wz-AlN containing Mg and Hf at overall cation-site fractions of 12.5% and 12.5%, with the dopants arranged in unbroken columns along [0001], stress-free, Al36Mg6Hf6N48 cell, uniform polarization reversal through the layered hexagonal structure
functional: DFT (LDA)
remark: not checked against measurements
ferroelectric switching barrier: 109.8 meV per formula unit
energy of the polarization-reversed state with respect to the starting state, for a fixed dopant arrangement: 4.5 meV per formula unit
half the switched polarization along c: 115.6 μC/cm2

polar o-ZrO<sub>2</sub> with 3.12% of the cations replaced by Be and 1.56% of the O sites left vacant as compensation, (111) film at -2% biaxial strain, one quasi-random Zr31BeO63 cell, uniform polarization reversal through the tetragonal structure
functional: r2SCAN+rVV10
remark: not checked against measurements
ferroelectric switching barrier: 23.0 meV per formula unit
energy of the polarization-reversed state with respect to the starting state, for a fixed dopant arrangement: -2.7 meV per formula unit
half the switched polarization along c: 53.1 μC/cm2
spontaneous polarization along the film normal: 31.8 μC/cm2

polar orthorhombic (Pca21) HfO2 with Tm on 12.5% of the cation sites and compensating vacancies on 3.12% of the O sites, stress-free, one quasi-random Hf28Tm4O62 cell, lowest unconstrained path found for polarization reversal in 32 formula units
functional: DFT (PBEsol)
remark: not checked against measurements
ferroelectric switching barrier: 32.4 meV per formula unit

wurtzite AlN with 16.7% Mg and 16.7% Ti on the cation sublattice, (0001) film at +1% biaxial strain, one quasi-random Al32Mg8Ti8N48 cell, uniform polarization reversal through the layered hexagonal structure
functional: DFT (r2SCAN)
remark: not checked against measurements
ferroelectric switching barrier: 195.1 meV per formula unit
energy of the polarization-reversed state with respect to the starting state, for a fixed dopant arrangement: -1.2 meV per formula unit
half the switched polarization along c: 119.0 μC/cm2